Computed values

## cleavage of the Ge–O bond by aqueous HF2⁻ in the Ge(OH)2F-OGe(OH)3 cluster model of GeO2, 1 M etchant, 3 more waters treated explicitly, associative channel
LC-ωPBE-D3(BJ)/SMD//B3LYP-D4 results
remark: this method missed its lab check; in ωB97M-V/SMD it lies below a neighboring minimum, so is no barrier from that side
free energy of the third activated complex (H transfer) relative to the sum of the individual reactant free energies at 25 °C: -8.2 kJ mol⁻¹

## dissociative attachment (e + FeCl → Fe + Cl⁻, gas phase)
r²SCAN-D4//ωB97X-D3(BJ) results
remark: not checked against measurements; a ground state's spin is unsure
thermochemical threshold at 0 K: 0.32 eV

## otherwise H-covered Si(110), band of the rock of CH3 bonded to Si (mixed with the wag of SiH2 bonded to C and Si; Si-C stretch of CH3 bonded to Si; the lower in wavenumber of 2 such; one mode per cell) at the reacting site after the step SiH3CH3(g) → SiH2CH3* + H* (at two bonded surface atoms (bare Si and bare Si)), 1.3 nm² cell
DFT-PBEsol results
remark: not checked against measurements; the product may have lower forms
integrated IR absorption intensity per cell, polarised along the surface normal: 10 km/mol

## the reaction BH2N(C(CH3)(NCH3))(CH3)* → Me-amd* + BH2* on Ru(10-11), Me-amd: N,N'-dimethylacetamidinate
rev-vdW-DF2 results
remark: not checked against measurements
reaction energy relative to isolated adsorbed species, without coadsorbate interactions: -0.02 eV

## gaseous nPrCOOH, name: butyric acid
ωB97M-V//ωB97X-D3(BJ) results
IP_vert: 10.56 eV

## surface reaction Al(N(CH3)2)2(ads) + CoCl2(ads) → Al(N(CH3)2)2Cl(ads) + CoCl(ads) on Al/Co-terminated CoAl(110)
r²SCAN+rVV10//rev-vdW-DF2 results
remark: the same calculation in rev-vdW-DF2 missed its lab check; the energy of spin polarization is rev-vdW-DF2's; may be too high, as its change with spin is borrowed; a lower minimum lies just before the saddle; the slab's lower magnetic state isn't used
activation energy Ea (reference: reactants adsorbed separately): 0.62 eV

## monoclinic hafnium oxide, gold interstitial, charge 0, spin 1/2, about C1 symmetry, nucleus: O with 3 Hf at 2.15 to 2.31 Å and 1 Au at 2.17 Å, 2.17 Å from the atom with the most spin
r²SCAN on HSE06 geometries results
remark: this charge is never the stable one
electric quadrupole interaction constant eQV_zz/h of O-17: -2.88 MHz
spin-up minus spin-down electron count in the atom's Voronoi cell: 0.073 electrons

## AgMgY in #189, DFT-r2SCAN optimised crystal structure
r²SCAN + Boltzmann transport with a constant mean free path results
remark: this method missed its lab check; so anisotropic that a polycrystal's value can lie far from the mean
ordinary RH at 295 K (H ∥ a, low-field limit, negative if electron-like): 1.47 ×10⁻¹⁰ m³/C
ordinary weak-field Hall coefficient at 295 K with the field along the c axis (negative for electron-like carriers): 5.60 ×10⁻¹⁰ m³/C
directionally averaged low-field Hall coefficient R0 at T = 295 K: 2.85 ×10⁻¹⁰ m³/C

## gas-phase reaction cymene → cyclo[C(CH3)CHCHC(CHCH3)CHCH] + CH3, cymene: p-cymene
a collision-limit estimate on ωB97M(2)//PBE0-D3(BJ) with Lindemann falloff results
remark: not checked against measurements
log k upper limit (base 10, k in s⁻¹) at 300 °C and 100 Pa N2: -10.8

## the gas-phase reaction Ti(C5Me5)(NEtMe)3 → Ti(C5Me5)(NEtMe)2 + NEtMe
ωB97M(2)//PBE0-D3(BJ) results
remark: not checked against measurements
reaction enthalpy for bond cleavage at 298 K: 284.0 kJ mol⁻¹

## isolated neutral In–Lu diatomic system, lowest-lying state found, central collision (b = 0), energy in the centre-of-mass frame
scalar-relativistic ωB97M-V results
remark: not checked against measurements
r_min at 1 eV: 2.243 Å
r_min at 3 eV: 2.086 Å
r_min at 10 eV: 1.819 Å
r_min at 30 eV: 1.534 Å
r_min at 100 eV: 1.225 Å
r_min at 300 eV: 0.967 Å

## O-covered TiN(111) (1 ML O in the sites the next N layer would occupy), 1/3 of the O carrying H, reaction C5H13O2Si* + H* → C3H8 + C2H6O2Si* at a full inhibitor layer of trimethoxy(propyl)silane (bound by Si(nPr)(OMe)3 + H* → SiC5H13O2* + CH4O; 1.8 per nm²), 1.62 nm² of surface per supercell
optB88-vdW//r²SCAN+rVV10 results
remark: r2SCAN+rVV10 missed its lab check on layers' densities and losses
ΔEr (gaseous product desorbed): 0.64 eV